Calculated properties

Al2Cd3InY6 in Immm, No. 71 was studied in vdW-DF2 (remark: doubtful: it includes the strain energy of another functional's geometry), where its formation energy equals -0.36 eV per atom.
CdHNa2Sb in P4/mmm, No. 123 was studied in vdW-DF2, where its formation energy equals -0.24 eV per atom.
Within MS-B86bl, Co4CuAgAl4 in Pm (remark: doubtful: it includes the strain energy of another functional's geometry) is found to have a formation energy of -0.09 eV per atom.
ScZrMn4 in F-43m was studied in SevenNet-l3i5 (machine-learned potential), where its formation energy equals -0.22 eV per atom.
As3GaIn3P in P3m1, No. 156 was studied in DFT (LDA), where its formation energy equals -0.21 eV per atom.
Within r2SCAN+D3(BJ)-ATM, KBiSe2 in R3m (remark: doubtful: it includes the strain energy of another functional's geometry) is found to have a formation energy of -0.92 eV per atom.
Within DFT (PBEsol), Mg5SeTe4 in I-4m2 is found to have a formation energy of -0.89 eV per atom.
NiSi2Ti in Pmn2_1, No. 31 was studied in DFT (PBEsol), where its formation energy equals -0.64 eV per atom.
HfIrLiSi in F-43m, No. 216 was studied in DFT (r2SCAN), where its formation energy equals -0.91 eV per atom.
GeSn3V4 in Amm2, No. 38 was studied in r2SCAN+rVV10, where its formation energy equals 0.43 eV per atom.
Within PET-OMat-S (machine-learned potential), Cs2PbSb2 in Ibam, No. 72 is found to have a formation energy of -0.30 eV per atom.
In6AlP4As3 in R3m was studied in r2SCAN+rVV10, where its formation energy equals -0.38 eV per atom.